transition-state theory on PBEsol with r²SCAN+rVV10's prefactor run on Re monomer on Ta(110) (remark: the same calculation in r2SCAN+rVV10 missed its lab check on barriers) finished: rate per path of hopping in the easiest direction (25 °C) = 0.0024 s⁻¹, rate per path of hopping in the easiest direction (100 °C) = 2.4 s⁻¹, rate per path of hopping in the easiest direction (250 °C) = 6200 s⁻¹, rate per path of hopping in the easiest direction (400 °C) = 490000 s⁻¹
r²SCAN-D4//rev-vdW-DF2 run on gaseous AlC5H15N2 in the saturated vapor over solid Al2(NMe2)4(Me)2, ordered model of a disordered molecular solid, space group P21/c, 4 formula units in the primitive cell, assumed isostructural with the gallium analog (remark: the same calculation in rev-vdW-DF2 missed its lab check on differences between like compounds; melting and decomposition are ignored; this method overstates metal-organics' vapor pressures, on average over tenfold) finished: mole fraction (at the temperature where the vapor pressure is 1 Torr) = 1.6e-09
ωB97M-V/C-PCM//B3LYP-D4 run on H3PO4-assisted Si-N hydrolysis step in aqueous etching of SiBN (modeled by the Si(NH2)3-NHBH2 cluster), microsolvated by 3 extra waters, 1 mol/L etchant, associative route (remark: this method missed its lab check; in ωB97M-V/SMD it lies below a neighboring minimum, so is no barrier from that side) finished: Gibbs energy of the third transition state relative to the separated reactants (H transfer, 25 °C) = -35.7 kJ/mol
optB88-vdW//rev-vdW-DF2 run on H atom transfer from adsorbed CH2C(O)CHCCH to the Al-terminated NiAl(100) surface, leaving CH2C(O)CHCC* (remark: the same calculation in rev-vdW-DF2 missed its lab check) finished: activation barrier from the adsorbed reactant = 1.29 eV
r2SCAN meta-GGA run on a-In-Ga-O (cation ratio In:Ga = 3:1), O atom (bonded to 2 In and 1 Ga; 3.90 Å from the defect) at interstitial H (charge -1; as a hydroxyl; nearest metals Ga at 2.3 Å, Ga at 2.4 Å, In at 2.8 Å, In at 3.0 Å and In at 3.1 Å) (remark: not checked against measurements; a learned potential made the glass; it may ionize in a larger cell; metals trap two of the electrons, and in HSE06 such forms are almost never as stable as charge +1; without the cell's charged background, about 0.2 eV higher per unit of positive charge; with the core hole its sign may differ) finished: initial-state O 1s binding-energy shift (relative to its element's mean in the defect-free film) = -0.58 eV, initial-state O 1s binding-energy shift (relative to the same atom without the defect) = -0.05 eV
r²SCAN+rVV10 run on HfSSe (Se-Hf-S from the bottom) on SnS2 bilayer with the top layer displaced halfway from the AbC AbC toward the AbC BcA stacking, anion positions in capital letters, lowest plane first, strained to remove the lattice mismatch (remark: not checked against measurements) finished: energy relative to AbC AbC stacking = 20.30 meV per unit cell, interlayer spacing between the facing atomic planes = 3.231 Å, electrostatic potential step (vacuum above minus below) = 54.6 mV
HISS run on V_O near the a-SiO2/β-Ga2O3(-201) interface, 1.0 Å into the β-Ga2O3 from interface 1, at a site bonded to 3 Ga, Fermi level at the VBM of β-Ga2O3, against O2 molecules (remark: one site in one model; not checked against measurements) finished: formation energy (charge +2) = -1.59 eV, formation energy (charge +1) = 1.70 eV, formation energy (charge 0) = 4.66 eV
RPBE//rev-vdW-DF2 run on the reaction C2H4* → 2 CH2* on Al-terminated Ni2Al3(10-11) finished: activation barrier from the adsorbed reactant = 1.72 eV, energy of the transition state relative to the gas-phase reactant = 0.55 eV
binary-encounter-Bethe (BEB) theory on G0W0 levels//ωB97X-D3(BJ) run on gaseous ZnCl(NMe2), name: chloro(dimethylamido)zinc (remark: not checked against measurements) finished: electron-impact ionization rate coefficient (Maxwellian electrons, kT = 2 eV) = 4.3e-16 m³/s, electron-impact ionization rate coefficient (Maxwellian electrons, kT = 3 eV) = 3.1e-15 m³/s, electron-impact ionization rate coefficient (Maxwellian electrons, kT = 5 eV) = 1.9e-14 m³/s, electron-impact ionization rate coefficient (Maxwellian electrons, kT = 10 eV) = 9.9e-14 m³/s
rev-vdW-DF2//r²SCAN+rVV10 run on clean (111) surface of Cu2O, reaction Cu* + MoF6(g) → [1 Mo in Cu's place, with 5 F adsorbed]* + CuF(g) at a top Cu atom (originally bonded to 1 O), surface area of 1.24 nm² per cell (remark: not checked against measurements; another spin state is close in energy; its electronic state is in doubt; the new atom lies far from the old one's site) finished: reaction energy of the conversion = 1.12 eV
r²SCAN+rVV10 run on GeSe2 in the amorphous state, reaction Se-Se + H2 → Se-H + H-Se of one molecule with one Se-Se bond, at one 2.41 Å bond picked for a low transition state, with the attacked Se bonded to 1 Ge and 1 Se, and the leaving Se to 1 Se and 1 Ge at an angle of 96° to the bond, at the transition state (remark: a learned potential made the glass) finished: imaginary wavenumber with the rest of the glass held still = 319 cm-1, distance from the attacked Se to the leaving Se = 4.36 Å, distance from the attacked Se to the molecule's attacking H = 1.98 Å, distance from the molecule's attacking H to the transferred H = 0.83 Å, distance from the leaving Se to the transferred H = 1.99 Å
HSE06 hybrid DFT run on near-interface O interstitial in the m-HfO2(001)/a-SiO2 stack, 0.3 Å into the monoclinic HfO2 from interface 2, bonded to 2 O at charge +2, bonded to 2 Hf + 1 Si at charge -2 (remark: one site in one model; shallow levels aren't counted; the defect moves or rebonds away from this site; its depth differs with its charge) finished: stable charge with the Fermi level at the VBM of monoclinic HfO2 = 2 e, stable charge with the Fermi level at the CBM of monoclinic HfO2 = -2 e
rev-vdW-DF2 run on S-site Ti in free-standing 1T-HfS2 single layer (remark: the same atoms are lower as another defect; such values missed their lab check) finished: transition level above valence band (+1/0) = 0.94 eV, transition level below conduction band (+1/0) = 0.28 eV, transition level relative to the vacuum level (+1/0) = -5.58 eV
r²SCAN+rVV10 run on Nb_3 cluster on the clean W-terminated WC(0001) surface, minimum-energy configuration found, non-reacted with the surface (remark: this method missed its lab check) finished: binding energy per atom against isolated adatoms (positive if bound) = 0.31 eV, energy to detach one atom as an isolated adatom = 0.54 eV, energy per atom relative to the bulk metal = 0.66 eV, binding energy per atom against free atoms (positive if bound) = 6.10 eV
r²SCAN on r²SCAN+rVV10 geometries run on clean NiSi(010) slab (Miller indices referred to the Pnma cell with b shortest), intact adsorbed SiCl2, surface concentration Γ = 0.89 nm⁻² (remark: the thin slab distorts; the surface is metastable, as it has a lower form; at best metastable, as a reacted form is lower) finished: work function with the adsorbate = 4.94 eV
DD-PBE0 on HSE06 geometries run on zinc-blende BN, Mn_{B}, charge +2, spin 1, about Td symmetry, nucleus: Mn with 4 N at 1.73 Å, part of the defect and with the most spin finished: net spin on the atom (in its Voronoi cell) = 2.194 electrons